formula & space group & method & result \\
\hline
AcSb$_{5}$O$_{12}$ & R$\bar{3}$m & DFT-r2SCAN & average Bader volume of Ac 19.7 Å³; average Bader volume of Sb 14.5 Å³; average Bader volume of O 14.3 Å³ \\
Ir$_{9}$CoTi$_{2}$ & P4/mmm & DFT-r2SCAN & average Bader volume of Ti 8.2 Å³; average Bader volume of Co 9.3 Å³; average Bader volume of Ir 15.9 Å³ \\
NbMnSr$_{2}$O$_{6}$ & C2/m & r²SCAN+U & average Bader volume of Sr 15.9 Å³; average Bader volume of Mn 7.7 Å³; average Bader volume of Nb 8.7 Å³; average Bader volume of O 12.9 Å³ \\
AuCu$_{2}$Pt & P4/mmm & DFT-r2SCAN & average Bader volume of Pt 17.7 Å³; average Bader volume of Cu 10.4 Å³; average Bader volume of Au 17.2 Å³ \\
Rh$_{7}$Y$_{4}$As$_{6}$ & Im$\bar{3}$m & DFT-r2SCAN & average Bader volume of Y 13.8 Å³; average Bader volume of Rh 17.7 Å³; average Bader volume of As 18.9 Å³ \\
Ga$_{4}$Ir$_{2}$RhCa & R$\bar{3}$m & DFT-r2SCAN & average Bader volume of Ca 14.1 Å³; average Bader volume of Rh 15.5 Å³; average Bader volume of Ir 23.7 Å³; average Bader volume of Ga 14.3 Å³ \\
Al$_{4}$GaBa$_{2}$Ge$_{3}$ & P$\bar{4}$m2 & DFT-r2SCAN & average Bader volume of Ba 26.1 Å³; average Bader volume of Ga 26.4 Å³; average Bader volume of Al 13.8 Å³; average Bader volume of Ge 32.0 Å³ \\
AlRh$_{4}$Fe$_{2}$Mg & P4/mmm & DFT-r2SCAN & average Bader volume of Mg 4.8 Å³; average Bader volume of Fe 10.6 Å³; average Bader volume of Rh 19.3 Å³; average Bader volume of Al 5.5 Å³ \\
Ag$_{2}$Ti$_{3}$ & I4/mmm & DFT-r2SCAN & average Bader volume of Ti 15.0 Å³; average Bader volume of Ag 20.4 Å³ \\
Y4Fe2InGe4 & C2/m & DFT-r2SCAN & average Bader volume of Y 16.1 Å³; average Bader volume of Fe 15.4 Å³; average Bader volume of In 28.1 Å³; average Bader volume of Ge 25.4 Å³ \\
C$_{2}$N$_{3}$S$_{3}$ & P2$_{1}$/c & r²SCAN+rVV10 & average Bader volume of C 7.9 Å³; average Bader volume of N 15.2 Å³; average Bader volume of S 19.6 Å³ \\
USmBa$_{2}$S$_{6}$ & P2$_{1}$/c & r²SCAN+rVV10 & average Bader volume of Ba 27.4 Å³; average Bader volume of Sm 17.5 Å³; average Bader volume of U 18.1 Å³; average Bader volume of S 31.3 Å³ \\
C$_{13}$H$_{21}$NaO$_{4}$ & P1 & r²SCAN+rVV10 & average Bader volume of Na 8.4 Å³; average Bader volume of H 6.1 Å³; average Bader volume of C 9.5 Å³; average Bader volume of O 17.4 Å³ \\
Sn$_{2}$AgPdLa & P4/nmm & DFT-r2SCAN & average Bader volume of La 24.2 Å³; average Bader volume of Pd 23.0 Å³; average Bader volume of Ag 22.4 Å³; average Bader volume of Sn 24.1 Å³ \\
Pu$_{3}$URb$_{3}$S$_{8}$ & R$\bar{3}$m & r²SCAN+rVV10 & average Bader volume of Rb 28.4 Å³; average Bader volume of U 19.8 Å³; average Bader volume of Pu 20.9 Å³; average Bader volume of S 33.1 Å³ \\
berlinite-type GaPO$_{4}$ & - & DFT-r2SCAN & average Bader volume of Ga 8.5 Å³; average Bader volume of P 2.7 Å³; average Bader volume of O 16.4 Å³ \\